Formula  Case  Theory  Remark  Result
bond-breaking step MoOF4* → MoF4* + oxygen adatom on molybdenum (110) with a preadsorbed C2H5 density of 3.6 nm⁻²  1.12 nm² cell  r2SCAN+rVV10//rev-vdW-DF2  the same calculation in rev-vdW-DF2 missed its lab check on clean surfaces' barriers  transition-state energy referenced to the vapour-phase reactant -4.14 eV; ΔΔE_TS (covered − clean, each vs. gas phase) -0.08 eV
reaction Ru(hfac)2(CO)2* → Ru(hfac)2(CO)* + CO* on Ru(0001) precovered with 5.0 H per nm²  1.59 nm² cell, hfac: hexafluoroacetylacetonate  RPBE//rev-vdW-DF2  the search may have missed a lower arrangement of the layer; any barrier to entering the layer is left out; the top lies below the separated reactants or products  transition-state energy referenced to the vapour-phase reactant 0.85 eV